Simulation summary

We ran PBEsol on tetragonal Al4As3PO16 (space group No. 82) and found that its energy of mixing from AlAsO4 and AlPO4 in the I-4 structure is 1.568 meV/atom.